Calculated properties

monoclinic ZrO2 (space group P21/c), La on Zr's site next to Nb on Zr's site, charge 0, atom: Nb with 7 O at 1.88 to 2.26 Å, part of the defect
functional: r²SCAN
QTAIM atomic charge of Nb in the ground state: 2.81 e

Nb interstitial in a-Ni60Nb40, largest-void insertion with ionic relaxation, mean of the per-site values
functional: r²SCAN
remark: a learned potential made the glass
net atomic charge of Nb at its resting site from Bader analysis: 0.76 e
volume assigned to niobium at rest by Bader partitioning of the charge density: 14.3 Å³
local magnetic moment of Nb in the relaxed position: 0 Bohr magnetons
equilibrium distance between Nb and the closest atom: 2.44 Å

molybdenite (MoS2) (space group P63/mmc, #194), vacancy–Nb complex (V_{S}–Nb_{Mo}), 2H polytype, at the measured lattice, charge -1, atom: Nb with 5 S at 2.41 to 2.43 Å and 2 Mo at 3.09 Å, part of the defect
functional: r²SCAN
remark: the vacancy's electrons may be shared out unevenly
QTAIM atomic charge of Nb in the ground state: 1.49 e